DFT results

Formula	Space group	Functional	Remark	Top optical phonon [cm⁻¹]
Bi2Sr3Se4Te2	R-3m	HSE06+D3(BJ)	without LO-TO splitting	205
Ni3Ir8	C2/m	PET-OMat-S (machine-learned potential)	without LO-TO splitting	212